Calculated properties

cubic PdLi$_2$Si (space group #216) by r2SCAN => bulk elastic modulus 90 GPa
tetragonal Ir$_4$BaSi$_4$ (space group #87) by r2SCAN => bulk elastic modulus 169 GPa
monoclinic VCuO$_2$ (space group #12) by r²SCAN+U => bulk elastic modulus 157 GPa
orthorhombic W$_3$Hf (space group #71) by r2SCAN => bulk elastic modulus 242 GPa
orthorhombic Ru$_2$YGeC (space group #63) by PBEsol => bulk elastic modulus 186 GPa
rhombohedral MgLi$_2$Se$_2$ (space group #160) by r²SCAN+rVV10 => bulk elastic modulus 40 GPa
triclinic TaTiHf$_2$Pb$_2$BaKS$_{12}$ (space group #2) by r2SCAN => bulk elastic modulus 40 GPa
monoclinic Bi$_8$SiF$_6$ (space group #15) by r2SCAN => bulk elastic modulus 22 GPa
tetragonal TaRhO$_4$ (space group #109) by r2SCAN => bulk elastic modulus 249 GPa
orthorhombic Sr$_3$GeO (space group #62) by r2SCAN => bulk elastic modulus 49 GPa
cubic Al$_{12}$Mg$_{12}$Ca$_5$ (space group #217) by r2SCAN => bulk elastic modulus 50 GPa
orthorhombic VAlMgO$_4$ (space group #74) by r²SCAN+U => bulk elastic modulus 186 GPa